DFT results

formula & case & functional & d(Cd–Te) for the bond to the leaving group [angstrom] & magnitude of the imaginary vibrational frequency [cm-1] \\
\hline
saddle point for cleavage of the Cd-Te bond of the Cd(OH)(H$_{2}$O)$_{2}$-TeH model cluster of CdTe by H2O, in aqueous solution & 3 further explicit waters, in pure water, hydrolysis; at this point: Cd-Te breaks & B3LYP-D4/C-PCM & 3.798 & 35 \\